Simulation summary

formula  case  theory  remark  lowest removal energy found among the sites, with any ligands supplied by the surface [eV]
half-OH, half-H terminated Ge(100)-(2×1) surface (one of each per dimer, every OH on the same side of the row) with F in place of 0.8 OH per nm²  removal of one surface atom as GeF(g), in-plane supercell area: 1.28 nm2  r2SCAN+rVV10  not checked against measurements; an upper bound  4.95